compound; space group; functional; result
MgCdZn2O4 (magnesium cadmium zinc oxide); I-42m; r2SCAN meta-GGA; "Mg–O nearest-neighbor distance 1.96 Å; Zn–O nearest-neighbor distance 1.99 Å; Cd–O nearest-neighbor distance 2.18 Å"
Li2VO9S2; I4cm; r2SCAN+U; "S–O nearest-neighbor distance 1.44 Å; V–O nearest-neighbor distance 1.58 Å; Li–O nearest-neighbor distance 1.85 Å"